Calculated properties

HSEsol predicts that KNiPS4 (space group P42/mnm) has a computed band gap of 2.87 eV.
LDA gives VMoS2Se2 (space group P-6m2) (at 1.5 GPa) a computed band gap of 0.00 eV.
PBEsol predicts that CoNiF4 (space group Cmmm) (+3.6% shear strain between [001] and [010]) has a computed band gap of 0.23 eV.
LDA gives aluminum tantalate (space group P-4m2) a computed band gap of 3.06 eV.
HSE06 gives Ag2MgGeS4 (space group Fmm2) a computed band gap of 1.98 eV.
PBEsol predicts that MoO$_{6}$W (space group I4/mmm) (at p = 7.5 GPa) has a computed band gap of 0.23 eV.
HSE06@PBE gives ORuS (space group Pmn2$_{1}$) (under biaxial strain of +0.8% in the (001) plane) a computed band gap of 2.72 eV.
GW (G₀W₀@PBE) gives AsGa$_{2}$InP$_{2}$ (space group Imm2) a computed band gap of 1.49 eV.